DFT results

r2SCAN+SOC run on C1 Ti1 V1 (space group P2_1/m) finished: volume = 11.9 Å3/atom
PBEsol run on Co2 Ru1 Si2 (space group I4/mmm), +2% (001) biaxial strain (remark: without LO-TO splitting) finished: highest optical phonon frequency at Γ = 523 cm-1